According to LAK on r²SCAN geometries, Ti-substituted Si (Fd-3m, dopant site fraction 3.12%, dopant density 1.5×10²¹ cm⁻³) (periodic array of neutral dopants, at the undoped r2SCAN lattice, no spin-orbit coupling) (remark: not checked against measurements) has a doping-induced valence band edge shift (aligned at the host cores) of -0.180 eV, a valence-band-edge spectral weight after doping of 83 % and a proportion of the VBM wavefunction residing on Ti of 24 %.

At the HSE06 on r²SCAN geometries level, Zn2SnO4 (P4122) doped with 3.1×10^21 cm^-3 Ce on Zn sites (12.5% substitution) (periodic array of neutral dopants, site beside 4 O, at the undoped r2SCAN lattice, no spin-orbit coupling) (remark: not checked against measurements) shows a doping-induced valence band edge shift (aligned at the host cores) of -0.117 eV, a valence-band-edge spectral weight after doping of 81 %, a proportion of the VBM wavefunction residing on Ce of 0.6 %, a doping-induced conduction band edge shift (aligned at the host cores) of -0.205 eV, a remaining spectral weight at the bottom of the conduction band of 86 % and a Ce character of the CBM of 2.0 %.

According to LAK on r²SCAN+rVV10 geometries, 2H-WS2 (P63/mmc) with 6.25% of the S atoms replaced by I (2.3×10²¹ cm⁻³) (bulk layered crystal, periodic array of neutral dopants, at the undoped r2SCAN+rVV10 lattice, no spin-orbit coupling) (remark: not checked against measurements) has a doping-induced valence band edge shift (aligned at the host cores) of -0.019 eV, a valence-band-edge spectral weight after doping of 94 %, a proportion of the VBM wavefunction residing on I of 0.5 %, a doping-induced conduction band edge shift (aligned at the host cores) of -0.261 eV, a remaining spectral weight at the bottom of the conduction band of 83 % and an I character of the CBM of 6.0 %.

At the HSE06 on r²SCAN geometries level, BAs (F-43m) with Mg on 3.12% of the B sites (1.1×10²¹ cm⁻³) (periodic array of neutral dopants, at the undoped r2SCAN lattice, no spin-orbit coupling) (remark: not checked against measurements) shows a doping-induced valence band edge shift (aligned at the host cores) of 0.279 eV, a valence-band-edge spectral weight after doping of 81 %, a proportion of the VBM wavefunction residing on Mg of 1.9 %, a doping-induced conduction band edge shift (aligned at the host cores) of 0.060 eV, a remaining spectral weight at the bottom of the conduction band of 95 % and a Mg character of the CBM of 0.7 %.

At the TASK on r²SCAN geometries level, heavily doped AlAs (F-43m) with 3.12% substitution of Al by Mg ([Mg] = 6.8×10²⁰ cm⁻³) (periodic array of neutral dopants, at the undoped r2SCAN lattice, no spin-orbit coupling) (remark: not checked against measurements) shows a doping-induced valence band edge shift (aligned at the host cores) of 0.077 eV, a valence-band-edge spectral weight after doping of 94 %, a proportion of the VBM wavefunction residing on Mg of 0.7 %, a doping-induced conduction band edge shift (aligned at the host cores) of 0.052 eV, a remaining spectral weight at the bottom of the conduction band of 99 % and a Mg character of the CBM of 0.4 %.

At the TASK on r²SCAN geometries level, Sn-doped MgZnO2 (Pmc2₁) with 3.12% of the Zn sites replaced by Sn (6.6×10²⁰ cm⁻³) (ordered alloy, periodic array of neutral dopants, at the undoped r2SCAN lattice, no spin-orbit coupling) (remark: not checked against measurements) shows a doping-induced valence band edge shift (aligned at the host cores) of -0.013 eV, a valence-band-edge spectral weight after doping of 95 % and a proportion of the VBM wavefunction residing on Sn of 0.0 %.

According to LAK on r²SCAN+rVV10 geometries, Br_Se-substituted γ-InSe (R3m) at an Br fraction of 6.25% on the Se site, 1.1×10²¹ cm⁻³ (bulk layered crystal, periodic array of neutral dopants, site beside 3 In (in its layer's upper half, along z), at the undoped r2SCAN+rVV10 lattice, site symmetry 3m, no spin-orbit coupling) (remark: not checked against measurements; another form is close in energy, and other methods may prefer it; its carriers are neither clearly free nor bound) has a doping-induced valence band edge shift (aligned at the host cores) of -0.103 eV, a valence-band-edge spectral weight after doping of 96 %, a proportion of the VBM wavefunction residing on Br of 1.8 % and a valence band edge spin splitting (minority minus majority) of 0.028 eV.

According to LAK on r²SCAN geometries, AlSb (F-43m) with Se on 1.56% of the Sb sites (2.7×10²⁰ cm⁻³) (periodic array of neutral dopants, at the undoped r2SCAN+rVV10 lattice, no spin-orbit coupling) (remark: not checked against measurements; its carriers are neither clearly free nor bound) has a doping-induced valence band edge shift (aligned at the host cores) of -0.024 eV, a valence-band-edge spectral weight after doping of 98 % and a proportion of the VBM wavefunction residing on Se of 0.3 %.